NdHBr2 [P63/mmc, #194] / PBEsol / PBEsol gap of the bands other than f, at the valence in the Hubbard-I limit: 3.3 eV
Rh2Nd3Ge2 [Pbcm, #57] / PBEsol / PBEsol gap of the bands other than f, at the valence in the Hubbard-I limit: 0.0 eV